rhombohedral KCuAgBiCl6 (R3) | MS2 (remark: doubtful: it includes the strain energy of another functional's geometry) | mixing energy relative to KCu2BiCl6 and KAg2BiCl6 in the R-3 structure 0.698 meV per atom